SevenNet-0 (machine-learned potential) run on orthorhombic MoNi3Ge2Si2 (Amm2, no. 38) finished: minimum optical phonon frequency ω_min at the Γ point (imaginary modes negative) = 100.7 cm⁻¹
rVV10 run on triclinic C34H42N6NiS4 (P-1, no. 2), at 2 gigapascals (remark: doubtful: the cell isn't fully relaxed; without LO-TO splitting) finished: highest phonon wavenumber at q = 0 (without LO–TO splitting) = 3164 cm⁻¹